[B3LYP-D4/C-PCM] second transition state in the aqueous cleavage of the Ge-N bond of GeF₃-NH₂ (a cluster model of the oxidised surface of a nitride of Ge) by HF, 3 further explicit waters, etchant at 1 mol/L, associative path; at this point: 2 H transfers: Ge-N distance (bond to the leaving group) = 1.840 Å, magnitude of the imaginary frequency = 539 cm-1
[ωB97X-D3(BJ)] transition state of the gas-phase ligand exchange Si(CH3)3(N(CH3)2) + GeH4 → SiH(CH3)3 + GeH3N(CH3)2, singlet-state reaction: Ge-N distance (forming bond) = 1.96 Å, Ge-N Mayer bond order (forming bond) = 0.69